Simulation summary

Q: What does HSE06 give for VReCl6 (space group P-31m)?
A: The net moment is 0.00 μB per atom.

Q: What does r²SCAN give for RbYF4 (space group P21/c)?
A: The net moment is 0.00 μB per atom.

Task: estimate the r²SCAN result for Pd6Cu2B (space group P-3m1).
Answer: net moment 0.00 μB per atom

Q: What does r²SCAN+rVV10 give for RbPt2Se3 (space group R-3m)?
A: The net moment is 0.00 μB per atom.

Q: What does r²SCAN give for YRh2Sn (space group Fm-3m)?
A: The net moment is 0.19 μB per atom.

Task: estimate the r²SCAN result for elpasolite Cs2LiLaBr6 (space group Fm-3m).
Answer: net moment 0.00 μB per atom

Q: What does HSE06 give for Rb2CuP (space group Cmcm)?
A: The net moment is 0.00 μB per atom.

Task: estimate the r²SCAN+rVV10 result for LiCO2Br (space group I4/m).
Answer: net moment 0.00 μB per atom

Task: estimate the PBE result for TaMnSi (space group Pnma).
Answer: net moment 0.63 μB per atom

Q: What does r²SCAN+rVV10 give for RbAuBr2 (space group Pnma)?
A: The net moment is 0.00 μB per atom.

Q: What does r²SCAN+U give for Cs2U3Si2O13 (space group R-3m) (remark: the magnetic order is undecided)?
A: The net moment is 0.10 μB per atom.

Q: What does r²SCAN give for Li3CaF5 (space group Immm)?
A: The net moment is 0.00 μB per atom.

Q: What does r²SCAN give for KCa2N6 (space group I4/mmm)?
A: The net moment is 0.00 μB per atom.

Q: What does r²SCAN+U give for NaSiBO4 (space group P-3)?
A: The net moment is 0.00 μB per atom.

Task: estimate the PBE result for CaIBr (space group P21/m).
Answer: net moment 0.00 μB per atom

Q: What does r²SCANh give for CaThH6 (space group P4/mmm)?
A: The net moment is 0.00 μB per atom.

Q: What does PBE give for K3As7 (space group P-3)?
A: The net moment is 0.00 μB per atom.

Task: estimate the r²SCAN result for YNiGa2 (space group Cmcm).
Answer: net moment 0.00 μB per atom

Task: estimate the r²SCAN result for CoMnFeTaO6 (space group P1).
Answer: net moment 0.20 μB per atom

Task: estimate the PBE result for PtBe (space group P213).
Answer: net moment 0.00 μB per atom

Q: What does r²SCAN+U give for CsMnHfF7 (space group Amm2)?
A: The net moment is 0.00 μB per atom.

Q: What does r²SCAN give for Na2CoTiO4 (space group P2/c)?
A: The net moment is 0.38 μB per atom.

Task: estimate the r²SCAN result for K4Cu4AlF15 (space group P4/m).
Answer: net moment 0.00 μB per atom

Q: What does r²SCAN+rVV10 give for NaMo2O4 (space group Pnma)?
A: The net moment is 0.00 μB per atom.